Simulation summary

Crystal & Symmetry & Method & Bulk modulus [GPa] \\
\hline
Zn$_{5}$Cd$_{2}$MgO$_{8}$ & No. 156 & PET-OMat-S+D3(BJ) (machine-learned potential) & 119 \\